Computed values

- reaction cymene* → cyclo[C(C(CH3)2)CHCHC(CH3)CHCH]* + H* on Ru(0001), cymene: p-cymene: harmonic transition-state theory on rev-vdW-DF2 (remark: this method missed its lab check on barriers) log10 of the forward rate constant in s⁻¹ (200 °C) 12.5, log10 of the forward rate constant in s⁻¹ (300 °C) 12.5, log10 of the forward rate constant in s⁻¹ (400 °C) 12.6, log10 of the backward rate constant in s⁻¹ (300 °C, per site at unit coverages) 6.3, log10 of the reaction probability per collision from the gas (300 °C) 0.0